Computed values

crystal & system & functional & result \\
\hline
gaseous AlH2(AsH3) & name: (arsine)dihydridoaluminium & ωB97X-D3(BJ) & distance between the central Al atom and a coordinating H atom 1.598 Å; Al–As interatomic distance 2.568 Å; ∠As–Al–H 98 degrees; θ_H-Al-H 120 degrees \\
ligand redistribution Al(CH$_{3}$)$_{3}$(g) + AlH$_{3}$(g) → AlH(CH$_{3}$)$_{2}$(g) + AlH$_{2}$(CH$_{3}$)(g) & - & ωB97X-D3(BJ) & distance between the newly bonded Al and H atoms in the first product 1.59 Å; BO_Mayer(Al–H) of the new bond in product 1 0.94; q$_{Hirshfeld}$(Al) in product 1 0.55 e; Al-C bond length in the second product (bond formed by the reaction) 1.95 Å; Mayer bond order between the newly bonded Al and C atoms in the second product 1.07; Hirshfeld atomic charge of Al in the second reaction product 0.52 e \\
gaseous AlH(NMe3)⁺ & doublet, cation of: hydrido(trimethylamine)aluminium & ωB97X-D3(BJ) & distance between the central Al atom and a coordinating H atom 1.589 Å; Al–N interatomic distance 1.993 Å; ∠H–Al–N 106 degrees \\
ligand redistribution AlF$_{3}$(g) + Si$_{2}$H$_{6}$(g) → AlHF$_{2}$(g) + SiH$_{3}$SiH$_{2}$F(g) & - & ωB97X-D3(BJ) & distance between the newly bonded Al and H atoms in the first product 1.56 Å; BO_Mayer(Al–H) of the new bond in product 1 0.97; q$_{Hirshfeld}$(Al) in product 1 0.72 e; Si-F bond length in the second product (bond formed by the reaction) 1.61 Å; Mayer bond order between the newly bonded Si and F atoms in the second product 1.06; Hirshfeld partial charge on Si at the reaction center of the second product 0.33 e \\
gaseous AlHF2⁺ & doublet, cation of: difluorohydridoaluminium & ωB97X-D3(BJ) & Al–H interatomic distance 2.091 Å; distance between the central Al atom and a coordinating F atom 1.599 Å; θ_F-Al-F 164 degrees; ∠F–Al–H 98 degrees \\
gaseous AlH3(CO) & - & PBE0-D3(BJ) & distance from the central Al to the ligand H atom 1.592 Å; distance from the central Al to the ligand C atom 2.149 Å; intrinsic atomic orbital (IAO) charge of the central Al atom 0.45 e; net atomic charge of the central aluminum atom by Bader partitioning 2.25 e \\
gaseous AlH(NMe2)2⁺ & doublet, cation of: bis(dimethylamido)hydridoaluminium & ωB97X-D3(BJ) & distance between the central Al atom and a coordinating H atom 1.558 Å; center-to-ligand d$_{min}$(Al–N) 1.737 Å; maximum centre-to-ligand Al–N distance 1.934 Å; smallest angle between Al–H and Al–N bonds at the same Al atom 111 degrees; maximum H-Al-N angle 134 degrees; θ_N-Al-N 114 degrees \\